Simulation summary

BaPbTi$_{2}$O$_{6}$ (Amm2, #38), +2.4% uniaxial strain along [010], other dimensions held / WC / calculated band gap 2.37 eV
K$_{3}$Ag$_{2}$AuAs$_{2}$ (C2/m, #12), -2.4% biaxial strain in the (001) plane / HSE06 hybrid DFT / calculated band gap 1.38 eV
MgAl2SnO6 (P-3m1) / evGW0@r2SCAN / calculated band gap 2.97 eV
SnCl$_{3}$Br (Pmn2$_{1}$, #31) / TASK / calculated band gap 4.44 eV
CuAgC4N6 (Amm2), +1% biaxial strain in the (001) plane / r2SCAN0 / calculated band gap 4.60 eV
TaAg$_{3}$ (I4/mmm, #139), on the lattice of TaPd3 / HSE06 hybrid DFT / calculated band gap 0.00 eV
LaPtIn$_{4}$Ga$_{2}$ (P4/mmm, #123) / r2SCAN meta-GGA / calculated band gap 0.00 eV
CaNiGe$_{2}$ (Cmcm, #63) / BLYP / calculated band gap 0.00 eV
C7H4F2Se (P21/m) / DD-RSH-CAM / calculated band gap 2.93 eV
FeCo$_{5}$Ga$_{4}$ (P4/mmm, #123), +0.8% biaxial strain in the (100) plane / r2SCAN meta-GGA / calculated band gap 0.00 eV
Bi$_{3}$NbO$_{7}$ (C222$_{1}$, #20) / HSE06 hybrid DFT / calculated band gap 3.07 eV
zinc monoxide (P3m1, #156), +2.4% uniaxial strain along [11-20] / LDA (VWN) / calculated band gap 0.63 eV [observed: unstrained ZnO (phase not stated): band gap = 3.44 eV (2 K)]
Nb$_{2}$Rh$_{3}$ (I4/mmm, #139) / r2SCAN meta-GGA / calculated band gap 0.00 eV
rock-salt CaO (Fm-3m), -1.2% uniaxial strain along [110] / HSE06 hybrid DFT / calculated band gap 5.27 eV [observed: unstrained CaO (Fm-3m): band gap = 7.03 eV]
Ga6AlPSb6 (Imm2) / HSE06 hybrid DFT / calculated band gap 0.92 eV
SnSi$_{4}$C$_{3}$Ge$_{2}$ (Imm2, #44), +1% biaxial strain in the (100) plane / DFT-LDA / calculated band gap 0.00 eV
Sn$_{2}$Pt$_{2}$S$_{3}$Se$_{5}$ (Pm, #6) / HSE06 hybrid DFT / calculated band gap 0.86 eV
Fe2Pd3 (Cmcm), spins up-up-down-down / HSE06 hybrid DFT / calculated band gap 0.00 eV
V$_{2}$GaCl$_{6}$ (C2/m, #12) / r2SCAN+rVV10 / calculated band gap 0.46 eV
Pb$_{4}$Zn$_{2}$Se$_{5}$Te (P3m1, #156) / PBE0 / calculated band gap 1.71 eV
Au$_{7}$AgCuSn$_{3}$ (Imm2, #44), -1.2% uniaxial strain along [010] / HSE06 hybrid DFT / calculated band gap 0.00 eV
CoNi$_{3}$GeSi$_{3}$ (R3, #146), -1.5% biaxial strain in the (0001) plane / r2SCAN+rVV10 / calculated band gap 0.00 eV
VAg$_{5}$ (P2/m, #10), at 6 GPa / PBEsol+DMFT / calculated band gap 0.00 eV
HgZn$_{3}$S$_{4}$ (P3m1, #156), +2% biaxial strain in the (0001) plane / r2SCAN meta-GGA / calculated band gap 1.30 eV